Computed values

Crystal & System & Functional & Remark & Transition-state interatomic distance of the C–H bond broken in the reaction [Å] & Lower limit of the transition-state imaginary frequency [cm-1] \\
\hline
clean platinum (111) surface & reaction Et* → CH2=CH2* + H* (ligand's decomposition on a metal; following C2H6 → Et* + H), 1.07 nm² surface cell & r2SCAN+rVV10 & its electronic state is in doubt & 1.53 & 837 \\